Calculated properties

We ran r2SCAN on monoclinic Sn2Si5GeC2 (space group Cm) (remark: doubtful: the cell and its end members may not have kept one structure) and found that its energy of mixing from SnSi3C and SnGe3C in the Cm structure is -32.04 meV/atom.